DFT results

HSE06 gives tetragonal Ti1 Zr3 (P4/mmm) (on the lattice of TiTa3) a calculated energy gap of 0.0 eV. When unstrained Ti0.25Zr0.75 (alloy, α (hcp), P63/mmc) is measured, the band gap is 0 eV (a metal, no gap). PBEsol gives YCuAl5 (P4/mmm) a density of states N(E) averaged over approximately E$_F$ ± 0.2 eV of 0.321 states/eV per atom, a Voigt–Reuss–Hill shear modulus of 47.83 GPa, a Hill-averaged Young's modulus of 120.9 GPa, an elastic stiffness constant C$_{11}$ of 170.2 GPa, an elastic stiffness constant C$_{12}$ of 24.73 GPa and an elastic stiffness constant C$_{13}$ of 53.58 GPa. LDA predicts that HfZrSnS6 (Cm) (+2% biaxial strain in the (001) plane) has a calculated energy gap of 0.4 eV. CHGNet 0.3.0+D3(BJ) (machine-learned potential) predicts that monoclinic Ga3 In3 P4 Sb2 (Cm) (+1.6% biaxial strain in the (001) plane, other dimensions held) (remark: without LO-TO splitting) has a maximum zone-center phonon frequency (no LO-TO splitting) of 247 cm-1. PBEsol gives VW (Fd-3m) (+1.5% biaxial strain in the (111) plane) a density of states N(E) averaged over approximately E$_F$ ± 0.2 eV of 0.871 states/eV per atom, an average Fermi velocity of 5.242 10⁵ m/s, a strain energy of 6.630 meV/atom and a mean in-plane stress σ$_∥$ (positive = tensile) of 4.989 GPa. HSE06 predicts that La2O (P4/mmm) has a calculated energy gap of 0.0 eV. r²SCAN+D4 gives β-gallium mononitride (+2.4% biaxial strain in the (110) plane) a low-frequency dielectric constant of 10. Experiment gives unstrained GaN (zincblende, F-43m) a static permittivity of 9.4 (300 K). r²SCAN+rVV10+SOC gives orthorhombic Sc2 Sn1 Zn2 (Cmmm) a calculated energy gap of 0.0 eV. r²SCAN gives trigonal Al1 B1 N1 P1 (P3m1) (-1.5% biaxial strain in the (0001) plane) an ε$_⊥$ (normal to the (0001) plane) of 0.423 %. rVV10 gives monoclinic Bi3 Sb1 Se1 Te5 (Cm) a Voigt–Reuss–Hill shear modulus of 19.30 GPa, a Hill-averaged Young's modulus of 48.64 GPa, a maximum zone-centre vibrational frequency of the computational cell of 145.4 cm-1, an E$_{mix}$ (ref. Sb$_4$SeTe$_5$ and Bi$_4$SeTe$_5$, both C2/m) of 2.814 meV/atom and a Poisson's ratio ν$_H$ in the Hill approximation of 0.260. HSE06 predicts that orthorhombic tungsten mononitride (Pnma) (remark: doubtful: it includes the strain energy of another functional's geometry) has a relative energy vs. the Cm polymorph of 182.3 meV/atom. PBEsol gives monoclinic dilead trioxide (P2$_1$/c) a heat of formation of -1.0 eV per atom. Measurements on it find a formation enthalpy of -491.7 kJ/mol, or -1.019 eV/atom (298 K). HSE06 gives orthorhombic Ru1 Si2 Ti2 (Immm) (+0.8% biaxial strain in the (001) plane) a density of states N(E) averaged over approximately E$_F$ ± 0.2 eV of 0.512 states/eV per atom, a strain energy of 3.026 meV/atom and a mean in-plane stress σ$_∥$ (positive = tensile) of 3.879 GPa. r²SCAN predicts that monoclinic Ba1 Cd1 Mg1 Pd1 (Cm) has a unit-cell parameter a of 8.291 angstrom, a lattice parameter b of 4.785 angstrom, a unit-cell parameter c of 6.368 angstrom, a mass per unit volume of 5.549 g/cm³, a mean distance to the closest neighbouring atom of 2.907 angstrom and a mean Cd–neighbor distance (6 nearest neighbors) of 2.885 angstrom. r²SCAN gives L12 HfPt$_3$ a density of states N(E) averaged over approximately E$_F$ ± 0.2 eV of 0.059 states/eV per atom, a direction-averaged Drude plasma frequency of 2.310 eV and a ρ × λ (directional average) of 81.09 10⁻¹⁶ Ω m². BLYP predicts that tetragonal Ag1 Au2 Zn1 (P4/mmm) (at 12 GPa) (remark: doubtful: it relaxed to a cell whose proportions differ from the given one's by over 8%) has a wavenumber of the lowest-lying optical phonon at the Brillouin zone centre (negative if imaginary) of 80.93 cm-1.